{"compound": "(100) tetragonal Zr4PtCu surface", "space_group": "No. 97", "system": "13.3 Å film", "method": "HSE06 hybrid DFT", "calculated band gap [eV]": 0.0}
{"compound": "(001) monoclinic SrMoO4 surface", "space_group": "No. 14", "system": "10.5 Å film", "method": "HISS", "calculated band gap [eV]": 6.4}